When Yb2OS2 [P21/c] is calculated with DFT-r2SCAN, the separation of the closest pair of atoms is 2.191 Å.

We ran DFT-HSE06 on the (110) ordered PbS0.6Se0.4 surface [C2/m] (d_slab = 8.0 Å) and found that its computed direct band gap is 1.556 eV.

We ran MACE-MPA-0 (machine-learned potential) on the (10-10) ordered W0.625Mo0.375 surface [R32] (d_slab = 8.2 Å) and found that its surface energy is 3.2 J m⁻².

When a Pd substitutional on Hf in rock salt hafnium carbide (with 6.25% palladium) is calculated with optB88-vdW, the electronic DOS in a window of about ±0.4 eV centered on the Fermi energy is 0.163 states/eV per atom.

We ran DFT-r2SCAN on Cd substituting for Sc in Rb2ScAgF6 [R-3] (1 in 4) and found that its unit cell dimension a is 6.239 Å, its lattice parameter c is 15.14 Å, its mean distance between the dopant and its 6 nearest neighbours is 2.197 Å and its ΔV/V (per-atom volumes) is -0.242 %.

We ran DFT-r2SCAN on In6Ga3BP4As6 [C2] and found that its heat of formation is -0.3 eV per atom.

We ran r2SCAN+rVV10+SOC on a neutral Si vacancy (next to 5 Si, 1 V and 4 W) in VW4Si10 [Fmmm] (45-atom cell) and found that its electronic DOS in a window of about ±0.4 eV centered on the Fermi energy is 0.316 states/eV per atom.

When the (10-10) Ga6SbAs5 surface [P31m] (d_slab = 12.1 Å) is calculated with DFT-PBEsol, the electron affinity (EA) is 4.0 eV.

We ran DFT-r2SCAN on an O substitutional on N (site 4 of 4) in Hf5TiN6 [P2/m] (1 of 12 replaced) and found that its electronic DOS in a window of about ±0.4 eV centered on the Fermi energy is 0.328 states/eV per atom.

When Ti2NbCo3 [Imma] is calculated with PET-OMat-S (machine-learned potential) (remark: without LO-TO splitting), the highest optical phonon frequency at Γ is 302 cm⁻¹.

When popovite (Cu5As2O10) is calculated with r2SCAN+rVV10, the largest local magnetic moment (spin contribution) is 0.701 μ_B.

When W3Si4 [I4/mmm] is calculated with PET-MAD-S 1.6 (machine-learned potential), the elastic constant C44 is 200.5 GPa, the ν (Hill average) is 0.203, the aggregate compressional wave velocity V_P is 6.131 km/s, the S-wave velocity of the polycrystalline material is 3.745 km/s and the Debye temperature (elastic) is 514.9 K.

We ran MS-PBEl on Fr2MgSe2 [Ibam] and found that its average volume per atom is 41 A^3/atom.

We ran DFT-PBEsol on SrNiGe3 [I4mm] and found that its electronic DOS in a window of about ±0.4 eV centered on the Fermi energy is 0.331 states/eV per atom.

We ran DFT-PBEsol on the (11-20) surface of FeIr2Pd [R3m] (5.4 Å film) and found that its ⟨d_NN⟩ is 2.508 Å, its slab thickness between the outermost nuclei is 4.206 Å and its separation of the closest pair of atoms is 2.410 Å.

We ran BEEF-vdW on the (10-10) surface of Rh3Cu [R-3m] (7.7 Å film) (remark: doubtful: it includes the strain energy of another functional's geometry) and found that its surface energy is 2.2 J m⁻².

When a neutral vacancy on the Sr sublattice in Sr2Au4ZnSi3 [P-4m2] (cell size N_atoms = 30) is calculated with DFT-r2SCAN, the mean outward NN displacement Δr around the defect is -0.040 Å and the max. displacement of host atoms is 0.170 Å.

We ran DFT-PBEsol on a Ge substitutional on Ga in ScRu2Ga2 [P4/mbm] (1 of 12 replaced) and found that its electronic DOS in a window of about ±0.4 eV centered on the Fermi energy is 0.434 states/eV per atom.

When the (110) surface of ZrNbMn2 [P4/mmm] (8.7 Å film) is calculated with PBEsol+DMFT, the largest lasting magnetic moment of any d shell in the paramagnetic regime is 1.469 μ_B, the maximum short-time (τ = 0) d-shell moment is 2.450 μ_B and the quasiparticle mass enhancement is 2.056.

When a neutral Si vacancy (4-fold site) in Ca2Cu4ZnSi3 [P-4m2] (30-atom cell, from the pure elements) is calculated with N12 (remark: doubtful: it includes the strain energy of another functional's geometry), the energy of formation is 2.1 eV.

When a neutral Sn antisite on the Rh site (site 3 of 3) in La2Rh4CuSn3 [P-4m2] (cell size N_atoms = 30) is calculated with DFT-PBEsol, the electronic DOS in a window of about ±0.4 eV centered on the Fermi energy is 0.543 states/eV per atom.

When Ni substituting for Cd in CdAs2 [I4122] (1 in 8) is calculated with DFT-HSE06, the computed largest E_g near the Fermi energy is 0.630 eV and the computed ε(lowest unoccupied) − ε(highest occupied) is 0.630 eV. When undoped CdAs2 (I4122) is measured, the band gap is 1.0 eV (approximate value, crystalline).

We ran DFT-PBEsol on a Ta substitutional on Zr in ScZrAuZn [P4mm] (1 of 8 replaced) and found that its electronic DOS in a window of about ±0.4 eV centered on the Fermi energy is 0.830 states/eV per atom.

When an O substitutional on N in MgZr3N [Pmmm] (1 of 6 replaced) is calculated with SevenNet-l3i5 (machine-learned potential), the energy of substitution is -0.9 eV.

When a Sc substitutional on Zr (site 1 of 2) in Zr3Ta4C7 [C2/m] (1 of 9 replaced) is calculated with DFT-PBEsol, the energy of substitution is 0.1 eV.

When Si substituting for Al in AlB2N3 [P63mc] (25% Si) is calculated with DFT-r2SCAN, the net spin magnetic moment per cell is 1 μ_B and the largest local magnetic moment (spin contribution) is 0.149 μ_B.

We ran DFT-HSE06 on a (100)-cut slab of CaMgGa2Al (≈11 Å thick, Al → Sn substitution at the outermost Al sites) and found that its vacuum work function is 4.0 eV.

When the (010) Ca2Mn2P2N surface [C2/m] (d_slab = 5.5 Å) is calculated with DFT-PBEsol, the magnetic moment is 0.3 μ_B/atom.

We ran r2SCAN+D3(BJ)-ATM on a vanadium substitutional on W in WAlO4 [C2/m] (1 of 6 replaced) and found that its net spin magnetic moment per cell is 1 μ_B and its largest local magnetic moment (spin contribution) is 0.817 μ_B.

When a neutral Ga antisite on the La site in La3MnGaSe7 [P63] (24-atom cell, chemical potentials of the pure elements) is calculated with DFT-PBEsol (remark: not the ground state), the energy of formation is 5.1 eV.

When YScCu2O2Se2 [P4mm] is calculated with DFT-PBEsol, the computed largest E_g near the Fermi energy is 1.170 eV and the computed ε(lowest unoccupied) − ε(highest occupied) is 1.170 eV.

When the (100) WCo2Pt surface [I-4m2] (d_slab = 9.1 Å) is calculated with DFT-HSE06 (remark: doubtful), the vacuum work function is 4.6 eV.